DFT results

Crystal & System & Functional & Remark & log10 γ (reaction probability per gas-phase collision with the surface, no blocking by the layer, 300 °C) \\
\hline
the reaction HCOOH* → COOH* + H* on Ru(0001) precovered with 5.9 CO per nm² & 1.02 nm² cell & harmonic transition-state theory on RPBE//rev-vdW-DF2 & the barrier may be too high, as the path starts above the reactants' lowest state; any barrier to entering the layer is left out & -10.5 \\
transfer of one oxygen atom from HCHO* to the surface, leaving CH$_2$*, on Mo(110) initially covered with 2.3 EtCp groups/nm² & surface cell area 1.75 nm² & harmonic transition-state theory on rev-vdW-DF2 & this method missed its lab check on clean surfaces' barriers; any barrier to entering the layer is left out & 0.0 \\
splitting of adsorbed O$_2$ into 2 adsorbed oxygen atoms on the rhodium (111) surface carrying 3.0 PF$_3$ species per square nanometer & surface cell area 1.01 nm² & harmonic transition-state theory on optB88-vdW//rev-vdW-DF2 & the same calculation in rev-vdW-DF2 missed its lab check on clean surfaces' barriers; any barrier to entering the layer is left out & 0.0 \\